Simulation summary

crystal; system; method; remark; result
the reaction C2H2* → CHC* + H* on Al-terminated Ni2Al3(10-11); -; r2SCAN+rVV10//rev-vdW-DF2; not checked against measurements; reaction energy (each species adsorbed separately) 0.63 eV
reaction PtO(Cp)* → Pt(Cp)* + O* on Pt(111); -; RPBE//rev-vdW-DF2; "this method puts whole depositions too far uphill; an adsorbate's ring lies on the surface, and has nearly left its metal"; reaction energy (each species adsorbed separately) -0.97 eV
CH3NH* → CH2NH* + H* on Al/Cu-terminated θ-CuAl2(101); -; rev-vdW-DF2; not checked against measurements; reaction energy (each species adsorbed separately) 0.54 eV
the reaction AlH(CH3)2* → AlH(CH3)* + CH3* on Al/Ni-terminated NiAl(110) precovered with 2.4 dmap per nm²; 1.64 nm² cell, dmap: 1-dimethylamino-2-propoxide; RPBE//rev-vdW-DF2; "this method puts whole depositions too far uphill; the layer rearranges into a higher form than its reference, and a lower one may exist; an adsorbed state may be short-lived; the layer rearranges into a lower form than its reference; the layer has a lower arrangement that the search missed"; reaction energy (each species adsorbed separately) -0.34 eV
reaction Cu(C2H5)* + H* → Cu* + C2H6* on Al/Cu-terminated η2-CuAl(001) (axes b < c < a); -; optB88-vdW//rev-vdW-DF2; this method puts whole depositions too far uphill; reaction energy (each species adsorbed separately) 0.12 eV
hydroxylated m-HfO2(-111) (2.3 terminal OH, 2.3 bridging OH and 2.3 H2O per nm²); reaction O-H* + SiH3(NiPr2) → O-SiH3* + HNiPr2 (first ligand exchange), lateral cell area of 1.31 nm²; r2SCAN+rVV10; "not checked against measurements; the by-product is still bonded"; "reaction energy (from the separated reactants to the adsorbed products, before desorption) -1.31 eV; desorption energy of the gaseous product 0.94 eV"
Ge(001)-(2×1) with no spectator adsorbates around the reaction site; "reaction SH* → S* + H* (decomposition of an adsorbed fragment; the group's H moves to a surface Ge atom that is bonded to its site, and its S atom bonds to a surface Ge atom that is two bonds from its site) at neighbouring atoms of two dimers in one row (Ge-SH and Ge-H), lateral cell area of 2.56 nm²"; r2SCAN+rVV10; "not checked against measurements; a state with two lone dangling bonds may have a lower, spin-polarized form"; reaction energy 0.28 eV
CH3OH(a) → CH3O(a) + H(a) on the Ru(0001) surface with a preadsorbed oxygen density of 5.9 atoms/nm²; lateral cell area: 1.02 nm²; r2SCAN+rVV10//rev-vdW-DF2; not checked against measurements; reaction energy (each species adsorbed separately) 0.15 eV
reaction Al(CH3CH(CH2)CH3)3Cl* → Al(CH3CH(CH2)CH3)2Cl* + CH3CH(CH2)CH3* on Al-terminated D023-ZrAl3(110); -; optB88-vdW//rev-vdW-DF2; this method puts whole depositions too far uphill; reaction energy (each species adsorbed separately) -0.39 eV
CCCHCHO(a) → CCCHCO(a) + H(a) on the Rh(100) facet; -; rev-vdW-DF2; not checked against measurements; reaction energy (each species adsorbed separately) 0.00 eV
the reaction MoCl4* → MoCl3* + Cl* on Mo/Si-terminated tetragonal MoSi2(110); -; optB88-vdW//rev-vdW-DF2; this method puts whole depositions too far uphill; reaction energy (each species adsorbed separately) 0.33 eV
the reaction Hf(NH2)F4* → Hf(HF)(NH)F3* on Hf/N-terminated HfN(100); -; r2SCAN+rVV10//rev-vdW-DF2; this method puts whole depositions too far uphill; reaction energy (each species adsorbed separately) 2.35 eV
β-Si3N4(0001) with 6.0 NH2 and 6.0 NH per nm²; "reaction N-SiH2(NEt2)* + NH2 → N-SiH2(NEtCHMe)* + NH3 (hydrogen abstraction by a radical; following N-H* + SiH2(NEt2)2 → N-SiH2(NEt2)* + HNEt2; the grafted Si is bonded to one NH of the surface), 1.50 nm² cell"; rev-vdW-DF2//r2SCAN+rVV10; not checked against measurements; "reaction energy (from the separated reactants to the separated products) -0.90 eV; reaction energy (from the separated reactants to the adsorbed products, before desorption) -1.06 eV; desorption energy of the gaseous product 0.16 eV"
SiO2 (amorphous, OH coverage 4.1 nm⁻²); "reaction O-H* + O-La(C5H5)2* → (O)2La(C5H5)* + CpH (later ligand exchange; following O-H* + LaCp3 → O-La(C5H5)2* + CpH; the grafted La is bonded to one O and two OH of the surface), lateral cell size 1.45 nm²"; r2SCAN+rVV10; "not checked against measurements; one patch of a glass that a learned potential made"; "reaction energy (to the separated products) 0.84 eV; reaction energy (to the adsorbed products, before desorption) -0.01 eV; desorption energy of the gaseous product 0.85 eV"
the reaction IrH(PF3)4* → Ir(PF3)4* + H* on Ir(111) precovered with 5.0 O per nm²; 1.61 nm² cell; RPBE//rev-vdW-DF2; "this method puts whole depositions too far uphill; a pose with a barely broken bond is lower; an adsorbed state may be short-lived"; reaction energy (each species adsorbed separately) 2.12 eV
SiI* + H* ⟶ HI* + Si* over the Si termination of HfSi(210) (axes b < c < a); -; r2SCAN+rVV10//rev-vdW-DF2; not checked against measurements; reaction energy (each species adsorbed separately) 0.93 eV